Simulation summary

Ni2MnS3 (P63/mmc) (gap: G0W0, wavelength: 193, period: 100, width: 30, height: 150) was studied in Meep, on r2SCAN with the gap of VASP's G0W0@r2SCAN, where its WGP extinction ratio at 193 nm equals 34.3 dB and its WGP transmittance at 193 nm equals 25 %.

LuScBr4Cl2 (C2/m) was studied in r2SCAN+rVV10, where its D_calc equals 4.29 g/cm³ and its cohesive energy equals 4.33 eV per atom.

Within r2SCAN, MoV5Si2 (P-4m2) (remark: the magnetic order is undecided) is found to have a maximum on-site magnetic moment of 0.13 Bohr magnetons, a volume magnetization μ_0M of 0.07 T, a magnitude of the spin polarisation of the Fermi-level density of states of 32 % and a lowest energy among non-FM spin configurations, referenced to FM of 1.2 meV per magnetic atom.

Li2Ge2As2O10 (R3) was studied in r2SCAN, where its D_calc equals 4.13 g/cm³, its energy relative to competing phases equals 91 meV/atom and its cohesive energy equals 4.48 eV per atom.

Within r2SCAN, the (001) surface of Ti2FeNiSn2 (P-4m2) is found to have an electron work function of 3.91 eV.

Within r2SCAN, RbFe3Te3 (P21/m) is found to have a formation energy per atom of -0.35 eV per atom.

LiSc3Se4 (I4/mmm) was studied in r2SCAN, with independent particles, where its optical constant k of the film at 248 nm equals 1.62 and its n (film, λ = 248 nm) equals 2.42.

CdO2 (Cmce) was studied in r2SCAN, where its average volume per atom equals 12.2 Å³/atom.

Within r2SCAN, K3PdAu5 (P-3m1) is found to have an intermediate principal plasma energy normalized to the largest of 1, a flat-surface solar absorptance of 44 % and a CIELAB a* − b* of 5.0.

Within Boltzmann equation in r2SCAN+rVV10, MoIn2N4 (Fd-3m) (temperature: 300, grain: 20) is found to have a mean κ_lat at T = 300 K obtained by solving the phonon Boltzmann equation with r2SCAN force constants of 17.54 W/(m·K), a minimum principal component of κ_ph(300 K) from the BTE at the r²SCAN level of 17.54 W/(m·K), a ratio of largest to smallest principal lattice thermal conductivity at 300 K from the phonon Boltzmann equation at the r²SCAN level of 1.00, a mean fractional phonon linewidth at T = 300 K from r²SCAN Boltzmann transport calculations of 1.82 %, a Wigner coherence term as a fraction of the total lattice thermal conductivity at 300 K (r2SCAN, Boltzmann transport) of 2.94 % and an orientationally averaged lattice contribution to the thermal conductivity for a crystallite size of 20 nm at 300 K (vdW-corrected r2SCAN) of 4.27 W/(m·K).

Within HSE06, Ti2HfBiO8 (P-42m) is found to have a calculated band gap E_g of 1.32 eV.

TiGaLiGeO6 (Cm) was studied in r2SCAN, of the electrons alone, at long wavelengths, where its Δn equals 0.249 and its refractive index n equals 2.078.

Al6(C3H8N6)F20·2H2O (P1) (gap: HSE06, wavelength: 200, thickness: 500) was studied in r2SCAN+rVV10 with independent particles and HSE06's gap, where absorption reaches 1 per μm, where its E(α = 1 μm⁻¹) equals 5.92 eV.

Within r2SCAN, NbCaO2F (Ama2) is found to have a net magnetic moment μ of 0.00 μB per atom.

VO (Pmmn) (start: r²SCAN) was studied in G0W0@r2SCAN, where its E_g (G0W0/r2SCAN) equals 2.34 eV, its minimum direct quasiparticle gap within a single spin channel (G_0W_0, r²SCAN starting point) equals 2.68 eV, its CBM exchange splitting ΔE_ex (G₀W₀/r²SCAN) equals 0.00 eV and its valence band edge spin splitting (G0W0 on r2SCAN) equals 0.00 eV.

Within r2SCAN+rVV10, glaserite-type Mo2NaCs3O8 is found to have a net magnetic moment μ of 0.00 μB per atom.

AlIrOsTi (F-43m) (gap: G0W0, wavelength: 365, period: 100, width: 30, height: 150) was studied in Meep, on r2SCAN with the gap of G0W0@r2SCAN, where its WGP extinction ratio at 365 nm equals 49.9 dB and its WGP transmittance at 365 nm equals 55 %.

Within PBEsol, AlCoFe4Si4 (R3m) is found to have a bulk modulus B of 247 GPa.

GaBO3 (P2_1) was studied in r2SCAN, where its ε_∞ (r2SCAN) equals 3.02.

Within HSE06, BeAl2Se4 (Pnma) is found to have a calculated lowest direct bandgap of 2.67 eV.

AgTlSiP2 (C2/m) was studied in r2SCAN, where its formation energy per atom equals -0.05 eV per atom.

Cu2MgO4 (I41/amd) was studied in AMSET without the carriers' screening of phonons (r2SCAN's bands fitted to HSE06's, with spin-orbit coupling), where its μ_n at 600 K from AMSET equals 6 cm² V⁻¹ s⁻¹, its (S²σ)_max (n-type, T = 600 K, AMSET) equals 15.8 μW/(cm K²), its thermoelectric power from AMSET for 10¹⁹ electrons/cm³ at 600 K equals -532 μV K⁻¹, its peak n-type ZT at 600 K with an assumed lattice thermal conductivity equals 0.61, its electron drift mobility along the second-best axis at T = 600 K from AMSET equals 9 cm² V⁻¹ s⁻¹ and its electron POP scattering rate at 600 K (undoped crystal) equals 235.7 per ps.

NaC6 (Pmmm) was studied in r2SCAN, where its average volume per atom equals 10.7 Å³/atom.

Within AMSET without the carriers' screening of phonons (r2SCAN's bands fitted to HSE06's, with spin-orbit coupling), CsGaGe28P4 (F-43m) (temperature: 300, bands: hse06, carriers: electrons, doping: 19) is found to have a thermoelectric power from AMSET for 10¹⁹ electrons/cm³ at 300 K of -230 μV K⁻¹, a (S²σ)_max (n-type, T = 300 K, AMSET) of 40.7 μW/(cm K²), a peak n-type thermoelectric power factor S²σ at 300 K along the most favorable axis, from AMSET of 40.7 μW/(cm K²), a ratio of the maximum n-type power factor along the best axis to the worst-axis power factor at the same carrier concentration (AMSET, 300 K) of 1.0 and a peak n-type ZT at 300 K with an assumed lattice thermal conductivity of 0.80.